| Formula | Space group | Method | Formation enthalpy [eV atom⁻¹] |
|---|---|---|---|
| Pd₂Rb₃CsH₈ | No. 81 | MACE-MPA-0 (machine-learned potential) | -0.35 |